La2Ni2SnSiN2 in P4mm, 1 + 1 superlattice; r²SCAN; density ρ: 7.096 g/cm3; avg. NN distance r$_{NN}$: 2.163 Å; lattice constant a: 3.847 Å; c: 9.012 Å; mean nearest-neighbour (NN) separation for silicon: 1.773 Å; mean nearest-neighbour (NN) separation for tin: 2.188 Å